Calculated properties

GFN1-xTB (tight binding) predicts that CSi7 in P-4m2 has a bulk modulus of 107 GPa.
HSE06 hybrid DFT predicts that Lu4Sn3GeO14 in R-3m has a calculated band gap of 4.57 eV.
DFT (PBEsol) gives Os4FeGa5 in P4/mmm ((110) in-plane biaxial strain of -1.6%) a density of states within about 0.2 eV of the Fermi level of 0.814 states/eV per atom, a spin polarisation near the Fermi level of -14.77 %, a largest spin moment on one atom of 0.925 μB and a mean in-plane stress, positive in tension of -7.718 GPa.
HSE06+BSE gives Li2TeF6 in P-31m (P-31m ordered phase, 67% dissimilar pairs) a binding energy of the lowest direct exciton of 1.597 eV, an energy of the lowest bright exciton of 4.012 eV and a refractive index at 589 nm with excitons of 1.768.
r2SCAN meta-GGA gives Sc4CoCu3 in P4/mmm a transverse speed of sound in a polycrystal of 2.988 km/s and an elastic Debye temperature of 388.6 K.
MS1 predicts that CTe2 (carbon ditelluride) in Pbcn (P = 0.5 GPa) has a hole mass (harmonic mean over directions) of 0.325 m_e.
SOGGA gives AuZn5Ga4 in R-3m a density of states within about 0.2 eV of the Fermi level of 0.300 states/eV per atom.
HSE06 hybrid DFT predicts that wurtz-kesterite Ag2ZnSiS4 (uniaxial [010] strain of +3%, laterally clamped) has a mean distance to the nearest neighbour of 2.278 Å, a shortest distance from Si to its first shell of neighbours of 2.136 Å and a longest distance from Si to its first shell of neighbours of 2.150 Å.